We ran ωB97M-V/SMD//B3LYP-D4 with no outer waters on aqueous [Ru(CH5N)(H2O)5]³⁺ (octahedral, doublet, ligand bound by 1 amine N; ligand, in any protonation state: methylamine) and found that its IAO charge on Ru is 1.40 e, its intrinsic atomic orbital charge on the methylamine ligand is 0.37 e, its ⟨q_IAO⟩ of the H₂O ligands is 0.25 e, its IAO partial charge of the most positively charged hydrogen atom is 0.458 e and its Ru spin population is 0.94. When a 5-atom Ir cluster on α-cristobalite SiO2(101) with 4.9 NH2 per nm² is calculated with r²SCAN+rVV10 (remark: the surface is metastable, as it has a lower form; this method missed its lab check; reactions weren't searched for, so a lower one may exist), the relative energy of the surface-bond-cleaving geometry versus the lowest-lying intact geometry is -0.93 eV. When an In atom (bonded to 5 O at 2.08 to 2.25 Å) in amorphous In-Ga-O with In:Ga = 1:2 (defect-free, quenched sample 2) is calculated with DFT (r2SCAN) (remark: such values missed their lab check, which had only other elements; a learned potential made the glass), the ¹¹⁵In nuclear quadrupole coupling constant (C_Q) is -255 MHz and the quadrupolar asymmetry parameter η_Q is 0.41. When the gas-phase dissociation GaH2(SiMe3) → GaH(SiMe3) + H is calculated with PBE0-D3(BJ)//ωB97X-D3(BJ) (remark: not checked against measurements), the D_0 is 3.15 eV. We ran DFT (PBEsol) on rutile TiO2 with 4 interstitial H and 1 Ti vacancy in 16 formula units (lowest arrangement found, stress-free, space group Cm, the ideal rutile cell's axes a ≤ b, single domain at 0 K and fixed strain) (remark: the same calculation in r2SCAN+rVV10 missed its lab check; a very soft mode makes the permittivity uncertain along one axis; functionals disagree over twofold along one direction; functionals disagree on whether it's polar; the cell is polar, so this may be a frozen ferroelectric's response; undoped rutile TiO2 comes out much too soft) and found that its mean static dielectric constant ε_0 is 469, its static dielectric constant ε_0 in the a direction is 176, its zero-frequency dielectric constant for E ∥ b is 176 and its ε_c(0) is 1060. We ran binary-encounter-Bethe (BEB) theory on Hartree-Fock orbitals with an ωB97M-V threshold on gaseous SiH2(NSi2H6) (name: (disilylamido)dihydridosilicon) (remark: not checked against measurements) and found that its maximum total electron ionization cross section σ_max is 13.8 Å² and its electron energy at the ionization cross section maximum is 64 eV. When the polar Pca2₁ phase of ZrO2 with 3.12 cat.% Y and F on 1.56% of anion sites (stress-free, one quasi-random Zr31YO63F cell, single domain, axis 1 the long one and 3 along the polarization as counted from fluorite) is calculated with DFT (PBEsol) (remark: not checked against measurements), the piezoelectric charge coefficient (d33) is -2.4 pm/V, the piezoelectric charge coefficient (d31) is -2.3 pm/V, the piezoelectric charge coefficient (d32) is -3.0 pm/V, the piezoelectric charge coefficient (d15) is -3.1 pm/V, the piezoelectric charge coefficient (d24) is 9.5 pm/V and the effective piezoelectric coefficient d33,f of a clamped film along c is -4.17 pm/V. When interstitial H in h-BN (space group P63/mmc) (at the measured lattice, charge -1, atom: B with 1 H at 1.21 Å and 3 N at 1.54 Å, 1.2 Å from the defect) is calculated with r²SCAN ΔSCF (remark: such values missed their lab check, which had only other elements), the binding-energy shift of the B 1s photoemission peak from its position in the defect-free material is -2.69 eV, the B 1s initial-state CLS vs. defect-free bulk is -2.62 eV and the ΔE_B(B 1s) due to final-state effects (vs. the pristine host) is -0.07 eV.